compound & symmetry & method & remark & alloy formation enthalpy from the P4/mmm parent compounds La$_{3}$ZnN and La$_{3}$MnN [meV atom⁻¹] \\
\hline
La$_{6}$MnZnN$_{2}$ & I4/mmm & r2SCAN meta-GGA & doubtful: the cell and its end members may not have kept one structure & 6.310 \\